Calculated properties

According to PET-MAD-S 1.6 (machine-learned potential), LiPt₄Au₂Cd [Pmmm] has a shear modulus (Hill average) of 42.54 GPa and a Young's modulus (Hill average) of 116.6 GPa. At the PBE level, ordered Ba₀.₅Sr₀.₅TiO₃ [P4mm] shows a lattice constant a of 5.617 Å, a lattice constant c of 4.077 Å, a density of 5.378 g/cm³ and a mean distance to the nearest neighbour of 2.085 Å. At the HSE06@PBE level, ordered KTa₀.₅Nb₀.₅O₃ [Pm] (biaxial ε∥ = -3%, (001) plane) shows a computed band gap of 3.67 eV. Experimentally, unstrained KTa0.5Nb0.5O3 (alloy) has a band gap of 3.6 eV. At the HSE06@PBE level, ordered Ge₀.₅Si₀.₅O₂ [P2₁] (biaxial ε∥ = -0.8%, (001) plane) shows a computed smallest direct gap of 6.115 eV. According to PBEsol, Ti₃Co₃Ge₂Si [P6̄2m] (biaxial ε∥ = -0.5%, (0001) plane) has a magnetic moment of 0.00 μB per atom. At the PBEsol level, β-LiAl (biaxial ε∥ = +2%, (111) plane) shows a lattice constant a of 6.396 Å, a density of 1.723 g/cm³, a mean distance to the nearest neighbour of 2.721 Å, a shortest distance from Al to its first shell of neighbours of 2.728 Å, a longest distance from Al to its first shell of neighbours of 2.783 Å and a strain normal to the (111) plane of -0.446 %. As measured, unstrained LiAl (δ, cubic, Fd-3m) has a density of 1.725 g/cm³. As measured, unstrained LiAl (δ, cubic, Fd-3m) has a = 6.37 Å. According to WC, CuNi2O4 [Fd-3m] has a magnetic moment of 0.11 μB per atom. According to PET-OMAD-S (machine-learned potential), Ga₂AlPAs₂ [Cm] (ε_biax = +2% in the (001) plane, all other strains zero) has an energy relative to the unstrained cell of 8.444 meV/atom and a mean in-plane stress, positive in tension of 2.985 GPa.